First-principles data

Crystal; Symmetry; Case; Method; Calculated energy band gap [eV]
AsO6SbSr; P-31m; -; GW (G₀W₀@r2SCAN); 5.5
At2Cl2Cs2Sn; I4/mmm; -; mTASK; 2.5
BaCaHg2As2; P-3m1; -; sX-LDA; 0.0
cadmium scandium tin oxide (CdSc2SnO6); R3; with the lattice vectors of MgSc2SnO6; r2SCAN; 3.6
O6TeY2; I-42m; -; PBEsol; 2.2
InAl5P2As4; P3m1; at 1.5 GPa; HSE06; 1.3
scandium iron gallium carbide (Sc2FeGaC); P4/mmm; -; HISS; 0.0
Mn4Co5 intermetallic; I4/mmm; -; HSE06; 0.0